Calculated properties

According to VASP (PBEsol with hybrid band edges), 4H-SiC with aluminum doping of 10^18.5 cm⁻³ for a growth temperature of 1750 °C and an anion share of 1 has a log₁₀(p/cm⁻³) of 16.24, a log10 of the compensating charge density in cm⁻³ of 14.23 and a supersaturation in energy terms of -0.876 eV.
At the r2SCAN level, BaPtP [P-6m2] shows a net spin moment of 0.00 Bohr magnetons per atom.
At the r2SCAN level, PrFeSi3 [I4mm] (spin polarization neglected) (remark: 4f levels left out) shows a computed band gap of 0.00 eV.
According to r2SCAN, Au2Re3Se6 [C2/c] has a mass density of 8.72 g cm⁻³, a decomposition energy (negative if stable) of 47 meV atom⁻¹ and an energy of cohesion of 4.39 eV/atom.
At the r2SCAN+rVV10 level, ordered NbSe0.5S1.5 [Pm] shows a net spin moment of 0.00 Bohr magnetons per atom.
At the r2SCAN level, MgGaAlO4 [P4_122] shows an atomic volume of 9.6 Å³ per atom.
According to optB86b-vdW, TlSn2F5 [P2_1/m] has a net spin moment of 0.00 Bohr magnetons per atom.
According to VASP (PBE), ⅓ As + ⅓ H + ⅓ Sb on Si(111) at +0.5% strain (remark: counted from the hydrogen-terminated face) has a surface stress change of 0.251 N/m.
At the DFT code (r2SCAN) level, magnesium-doped Ga2O3 with a dopant concentration of 10^18 cm⁻³, annealed at 950 °C after growth at 950 °C, an anion share of 1 and a hydrogen partial pressure of 10^0 bar (remark: hydrogen from H2 or its compound with the anion, whichever gives it the lower chemical potential) shows an acceptor level above the valence band maximum of 0.385 eV.
According to HSE06, Na3YO2(OH)2 [R-3m] has a computed band gap of 5.47 eV.
According to PBE, the (112) Ir2Be surface [I4/mcm] has a surface energy γ of 2.17 J/m2.
According to r2SCAN+D4, LaSI (lanthanum sulfide iodide) [P4/nmm] has a computed minimum direct band gap of 2.77 eV.